{"formula": "product complex for the gas-phase protonolysis reaction TaH3I2 + H2 → TaH4I + HI", "case": "2S+1 = 1", "xc": "ωB97X-D3(BJ)", "r_Ta–I (bond cleaved in the reaction) [angstrom]": 2.78, "MBO of the Ta–I bond that breaks in the reaction": 0.59, "length of the H-H bond cleaved in the reaction [angstrom]": 2.94, "Mayer index for the H–H bond that undergoes scission": 0.00, "r_Ta–H (bond formed during the reaction) [angstrom]": 1.76, "Ta-H MBO (bond formed on reaction)": 0.96}
{"formula": "transition structure for gas-phase silyl-group transfer between TaI5 and Si2Cl6 to form Ta(SiCl3)I4 and SiCl3I", "case": "S = 0 pathway", "xc": "ωB97X-D3(BJ)", "Ta···I separation in the bond undergoing cleavage [angstrom]": 2.93, "Mayer bond order for the Ta-I bond being cleaved": 0.56, "silicon–silicon separation in the breaking bond [angstrom]": 2.78, "Mayer bond index of the cleaving Si–Si bond": 0.47, "r(Ta–Si) for the bond being formed [angstrom]": 3.35, "Mayer bond order of the incipient Ta···Si bond": 0.17}